First-principles data

Formula  Space group  System  Method  Remark  Highest phonon wavenumber at q = 0 (without LO–TO splitting) [1/cm]
TiSi2C3  Cmc21  -  PET-OMat-S (machine-learned potential)  without LO-TO splitting  860
C16H6N4O4  P21  at 4.5 GPa  rVV10  doubtful: the cell isn't fully relaxed; without LO-TO splitting  3274